Simulation summary

With r2SCAN, we obtain for a Zn atom (neighbours O at 1.87 and 1.98 Å; nearest metal Ga at 2.96 Å; 1.67 Å from the defect) with the most spin in its sphere at an O vacancy (charge +1; the missing O was bonded to 2 In, 1 Ga and 1 Zn; nearest metals Zn at 1.7 Å, Ga at 1.9 Å, In at 2.3 Å, In at 2.7 Å and Zn at 3.8 Å) in a-InGaZnO4 at a low density of 5.53 g/cm³ (remark: a learned potential made the glass; this form is never the stable one in HSE06) a site-projected s spin magnetisation (PAW sphere) of 0.098 electrons, an on-site p spin magnetisation within the PAW radius of 0.072 electrons and a d spin density integrated over the atom's PAW sphere of -0.008 electrons.

Calculations on Cu2HfIn [Fm-3m] (r2SCAN structure) with r2SCAN with spin–orbit coupling yield an areal ballistic conductance for transport normal to the (001) plane of 0.558 ×10¹⁵ S/m², an areal ballistic conductance for transport normal to the (110) plane of 0.591 ×10¹⁵ S/m² and an areal ballistic conductance for transport normal to the (111) plane of 0.631 ×10¹⁵ S/m².

Calculations on the etch step COF2(g) → COF (on 1 O and 1 Zn) + F (on 2 Zn) (COF2 breaking its C-F bond) on pristine (10-10) facet of hexagonal wurtzite ZnO (1.34 nm² cell) with r2SCAN+rVV10 (remark: charges from the smooth valence density) yield a total Bader charge of the gas-derived atoms in the adsorbed product state of -0.21 e.

Calculations on the reaction Mo(PhEt)2 → Mo(PhEt)* + PhEt* (Mo(PhEt)2 = bis(ethylbenzene)molybdenum) at a full inhibitor layer of butanal (bound by butanal → C4H7O* + ½ H2; 5.9 per nm²), less one molecule per cell, on bare Mo(110) (1.54 nm² cell, gas at 10 Pa) with transition-state theory on optB88-vdW//r2SCAN+rVV10 (remark: not checked against measurements; a structure isn't fully relaxed; from a constrained structure, not a true saddle; the final products' energy is unknown; the inhibitors move aside, over an unknown barrier; with estimated vibrations) yield a base-10 logarithm of the per-site net rate in s⁻¹ at 150 °C, assuming no competing reactions of -86.1, a base-10 logarithm of the per-site net rate in s⁻¹ at 250 °C, assuming no competing reactions of -69.8 and a base-10 logarithm of the per-site net rate in s⁻¹ at 350 °C, assuming no competing reactions of -58.7.

Calculations on PCl3 adsorbed on H-terminated Si0.5Ge0.5(100)-(2×1) (one H per dimer atom) (1.22 nm² cell) with optB88-vdW//r2SCAN+rVV10 (remark: not checked against measurements; one random arrangement of the alloy) yield an E_ads of the molecule (negative = bound) of -0.44 eV.

With PBE0-D3(BJ), we obtain for the gas-phase reaction Si3H8 + NH3 → SiH(SiH3)2(NH2) + H2 a reaction enthalpy change, ΔH_rxn (298 K) of -17.5 kJ mol⁻¹ and a ΔS of reaction at T = 298 K and p = 1 bar of -21 J/(mol K).

Calculations on AlCl3 adsorbed on germanium (100)-(2×1) terminated with one Cl per dimer atom (coverage 0.78 per nm², intact) with RPA+rSE@PBEsol//r2SCAN+rVV10 (remark: not checked against measurements; counts from the monomer, though the vapour can be largely dimers) yield an adsorption energy (negative if bound) of -1.00 eV.

Calculations on CH2C(O)CHC(CH2)O* → CH2C(O)CHC(CH)O* + H* on Ru(10-11) with r2SCAN+rVV10//rev-vdW-DF2 (remark: the same calculation in rev-vdW-DF2 missed its lab check) yield a barrier height from the adsorbed reactant to the transition state of 0.87 eV.

Calculations on molybdenum interstitial embedded in the layer of an unsupported 2H-MoS2 monolayer with rev-vdW-DF2 (remark: the same atoms are lower as another defect; not checked against measurements) yield a defect formation energy in the neutral charge state, with the Mo chemical potential set by bcc Mo of 4.29 eV, a formation energy in charge state 0 with the chemical potentials at the Mo-rich limit of 4.29 eV and a formation energy in charge state 0 with the chemical potentials at the S-rich limit of 6.96 eV.

With harmonic transition-state theory on r2SCAN+rVV10//rev-vdW-DF2, we obtain for CH2NH* → CHNH* + H* on Cu(111) (remark: the same calculation in rev-vdW-DF2 missed its lab check on barriers) a 200 °C forward rate constant, log10(k/s⁻¹) of 3.0, a 300 °C forward rate constant, log10(k/s⁻¹) of 4.6, a 400 °C forward rate constant, log10(k/s⁻¹) of 5.7, a log10(k_rev/s⁻¹) at 300 °C, per site at unit coverages of 6.2 and a log10 of the fraction of gas-phase collisions with the surface that lead to reaction at 300 °C of -3.9.

With r2SCAN with half a core hole, we obtain for an O atom (neighbours Zn at 1.98 Å (which has 4 O), Zn at 2.00 Å (4 O), In at 2.13 Å (6 O), Zn at 2.16 Å (5 O)) in amorphous In-Ga-Zn oxide (In:Ga:Zn = 4:2:3) (defect-free, quenched sample 4, 1 eV broadening, energy scale calibrated to ZnO's measured peak) (remark: not checked against measurements; a learned potential made the glass) an O K-edge absorption cross section at the 1st of 2 peaks of 1.10 Mb and a maximum cross-section σ_max of O K-edge absorption peak 2 of 2 of 0.88 Mb.

With r2SCAN, we obtain for a Hf atom (bonded to 5 O at 2.06 to 2.27 Å and 2 W at 3.37 to 3.47 Å; 2.0 Å into the orthorhombic Hf0.5Zr0.5O2 from the electrode's outer plane that the polarization points towards) in a stack of orthorhombic Hf0.5Zr0.5O2 sandwiched between W(001) electrodes (remark: one small model of the interface) a ground-state atoms-in-molecules (AIM) charge on Hf of 2.23 e and a number of electrons gained by the core-ionized atom in bands within ~1 eV of E_F of 0.48.

Calculations on Si* + Nb(CH3)3Cl2* → SiCl* + Nb(CH3)3Cl* on Si-terminated NbSi2(10-12) with optB88-vdW//rev-vdW-DF2 (remark: this method puts whole depositions too far uphill) yield a ΔE_r (each adsorbed species calculated separately) of -0.30 eV.

With scalar-relativistic r2SCAN, we obtain for the Rb–I pair (neutral atoms, isolated) (lowest electronic state found, spin-unrestricted) a ⟨S²⟩ value at R = 0.7 Å of 2.00, a ⟨S²⟩ value at R = 0.8 Å of 2.00, a ⟨S²⟩ value at R = 0.9 Å of 2.00, a ⟨S²⟩ value at R = 1 Å of 2.00, a ⟨S²⟩ value at R = 1.1 Å of 2.00 and a ⟨S²⟩ value at R = 1.2 Å of 2.00.

Calculations on the reaction MoO* → Mo* + O* on Si-terminated hexagonal MoSi2(10-11) with rev-vdW-DF2 (remark: this method puts whole depositions too far uphill) yield a ΔE_r (each adsorbed species calculated separately) of 0.44 eV.

With HSE06, we obtain for Si atom occupying the B lattice site of a freestanding h-BN single layer (remark: depends on the cell's size; not checked against measurements) a formation energy when neutral (from diamond-structure Si and α-B) of 3.10 eV.